Simulation summary

Compound, Space group, Case, Method, Remark, Surface energy σ [J/m²], measured
tetragonal tungsten disilicide, -, "(001) slab, 7.9 Å film", CHGNet 0.3.0 (machine-learned potential), -, 0.61, -
rhombohedral antimony, -, "(0001) slab, 7.4 Å film", PBE, doubtful: it includes the strain energy of another functional's geometry, 0.11, -
chromium tantalate, "I41md, no. 109", "(110) slab, 9.3 Å film", PBE, doubtful: it includes the strain energy of another functional's geometry, 1.14, -
ε-tantalum mononitride, "P-62m, no. 189", "(10-10) slab, 6.0 Å film", PW91, doubtful: it includes the strain energy of another functional's geometry, 3.39, -
zinc(II) oxide, -, "(10-10) slab, 5.7 Å film", PET-OMat-S (machine-learned potential), -, 0.79, -
ordered AlAs0.5Sb0.5, "R3m, no. 160", "(11-20) slab, 10.6 Å film", PET-OMat-S (machine-learned potential), -, 0.55, -
PtNiGeSi, Pmc21, "(010) surface, 6.0 Å film", revPBE, doubtful: it includes the strain energy of another functional's geometry, 1.54, -
Ga3AlAs4, Cm, "(010) surface, 10.2 Å film", MACE-MPA-0 (machine-learned potential), -, 0.60, -
palladium, -, "(111) slab, 9.0 Å film", PW91, doubtful: it includes the strain energy of another functional's geometry, 1.21, "Pd (fcc, Fm-3m): mean surface energy 2.1 J/m²"
rocksalt niobium monocarbide, "Fm-3m, no. 225", "(001) slab, 13.4 Å film", PBE, -, 1.37, NbC (Fm-3m): mean surface energy 2.35 J/m²
hexagonal LaCl3, P63/m, "(0001) surface, 4.3 Å film", r2SCAN+D4, doubtful: it includes the strain energy of another functional's geometry, 0.25, -
Al2AsBi, "P3m1, no. 156", "(11-20) slab, 8.5 Å film", PBEsol, -, 0.42, -
magnesia, "F-43m, no. 216", "(110) slab, 11.2 Å film", LDA, -, 1.60, MgO (Fm-3m): mean surface energy 1 J/m² (298 K)
Zn4S3Se, Cm, "(010) surface, 9.8 Å film", MACE-MPA-0 (machine-learned potential), -, 0.39, -
BVS4, "I-4, no. 82", "(100) slab, 10.1 Å film", r2SCAN, doubtful: it includes the strain energy of another functional's geometry, 0.33, -
LaAgO2, "R-3m, no. 166", "(11-20) slab, 3.8 Å film", MACE-MPA-0 (machine-learned potential), -, 0.62, -
Sc5InN6, "C2/m, no. 12", "(100) slab, 9.6 Å film", SevenNet-0 (machine-learned potential), -, 2.28, -
orthorhombic manganese phosphide, "Pnma, no. 62", "(100) slab, 10.4 Å film", PET-OMat-S (machine-learned potential), -, 2.28, -
γ′-WCo3, -, "(111) slab, 8.3 Å film", PBE, -, 2.65, -
MgZnSSe, "P3m1, no. 156", "(11-20) slab, 10.1 Å film", PET-MAD-S 1.6 (machine-learned potential), -, 0.41, -
NbO, Pm-3m, "(110) surface, 6.9 Å film", PBEsol, -, 2.78, -
ordered AlAs0.75Sb0.25, "R3m, no. 160", "(11-20) slab, 6.2 Å film", PBE, -, 0.66, -
In2AlP2As, "P3m1, no. 156", "(11-20) slab, 6.2 Å film", PET-OMAD-S (machine-learned potential), -, 0.70, -
rock-salt KCl, Fm-3m, "(001) surface, 12.5 Å film", PBEsol, -, 0.13, "surface energy 0.11 J/m² ((001) face, extrapolated to 0 K, cleavage or contact angle)"